Calculated properties

As3 Cu1 Ge1 Pb1 (space group P1) | HISS | enthalpy of mixing ΔH_mix from the Cc end members CuGe2As3 and CuPb2As3 8.239 meV per atom